{"formula": "alpha-alumina", "sg": "R-3c", "case": "Ca_Al–Ga_Al pair, charge -1, atom: O with 2 Al at 1.80 to 1.90 Å, 1 Ga at 1.88 Å and 1 Ca at 2.28 Å, 1.9 Å from the defect", "xc": "r2SCAN ΔSCF", "remark": "such values missed their lab check", "O 1s binding energy shift with respect to the pristine bulk [eV]": -0.92, "initial-state contribution to the O 1s core-level shift relative to the perfect crystal [eV]": -0.74, "screening contribution to the O 1s binding-energy shift with respect to the pristine crystal [eV]": -0.18}
{"formula": "SiO2 on a 4H-SiC(11-20) substrate", "case": "O atom (bonded to 2 Si at 1.61 Å with an angle of 164°; 2.0 Å from the defect's centre; 4.1 Å into the amorphous SiO2 from the interface) at an O vacancy (charge 0; 4.4 Å into the amorphous SiO2 from the interface) in a stack", "xc": "HSE06 ΔSCF", "remark": "atoms' shifts narrowly missed their lab check; one small model of the interface", "O 1s CLS vs. mean BE inside defect-free a-SiO2 [eV]": -0.16}
{"formula": "amorphous InGaZnO4 surface at a coverage of 6.9 OH per nm²", "case": "O atom (in C6H15O3Ti; bonded to C and Ti) of the adsorbed product of the step O-Ti(OiPr)3* + H2O → O-Ti(OH)(OiPr)2* + iPrOH (earlier: Ti(OiPr)4 binds at O-H and loses OiPr as iPrOH), θ = 0.86 nm⁻²", "xc": "PBEsol ΔSCF on r2SCAN+rVV10 geometries", "remark": "not checked against measurements; one small patch, and a learned potential made the glass; the surface is metastable, as it has a lower form; the product may have lower forms", "ΔBE of O 1s with respect to O bonded to C and Ti in isolated gas-phase titanium tetraisopropoxide [eV]": -0.45}
{"formula": "amorphous indium gallium oxide with an atomic In:Ga ratio of 1:5", "case": "O atom (neighbours Ga at 1.85 Å (which has 4 O), Ga at 1.91 Å (5 O), Ga at 2.10 Å (5 O); 2.45 Å from the defect) at interstitial H (charge -1; as H on metal; nearest metals Ga at 1.5 Å, Ga at 2.6 Å, Ga at 2.7 Å, In at 2.8 Å and Ga at 3.1 Å)", "xc": "HSE06 ΔSCF on r2SCAN geometries", "remark": "not checked against measurements; a learned potential made the glass; usually not the lowest form at this charge; includes a lasting rearrangement of the glass; without the cell's charged background, about 0.2 eV higher per unit of positive charge", "O 1s chemical shift in binding energy, referenced to the average of all O sites in the defect-free film [eV]": -0.68}
{"formula": "clean amorphous HfO2 surface", "case": "O atom (bonded to H and C, and to Hf of the surface; donating an H bond to O) of intact adsorbed EtOH, θ = 0.84 nm⁻²", "xc": "r2SCAN ΔSCF on r2SCAN+rVV10 geometries", "remark": "not checked against measurements; one small patch, and a learned potential made the glass; at best metastable, as a reacted form is lower", "O 1s CLS vs. O bonded to H and C in gas-phase ethanol [eV]": -0.90, "initial-state part of the O 1s shift (relative to O bonded to H and C in gaseous EtOH) [eV]": 1.39, "final-state (screening) part of the O 1s shift (relative to O bonded to H and C in gaseous EtOH) [eV]": -2.29}